Formula	Space group	Case	Method	Result
tetragonal ordered W0.75Mo0.25O3	P4, No. 75	+1% uniaxial strain along [001]	DFT (PBEsol)	lattice parameter along the a axis 5.230 Å; c-axis lattice parameter 7.961 Å; mass per unit volume 6.402 g/cm³; nearest-neighbor distance averaged over all atoms 1.824 Å; distance from oxygen to the closest atom in its first coordination shell 1.730 Å; longest O–neighbour distance in the first coordination sphere 1.903 Å
tetragonal RuHfSr3O7	I4mm, No. 107	-	DFT (PBE)	lattice parameter along the a axis 4.052 Å; c-axis lattice parameter 20.80 Å; mass per unit volume 6.363 g/cm³; nearest-neighbor distance averaged over all atoms 2.160 Å; distance from strontium to the closest atom in its first coordination shell 2.422 Å; longest Sr–neighbour distance in the first coordination sphere 2.930 Å